{"compound": "monoclinic Sn₂GeSi₂CN₈", "space_group": "Pm, No. 6", "method": "LAK", "remark": "doubtful: it includes the strain energy of another functional's geometry", "ΔE_mix vs. Pm Sn₂GeSi₃N₈ and Pm Sn₂GeC₃N₈ [meV/atom]": -9.614}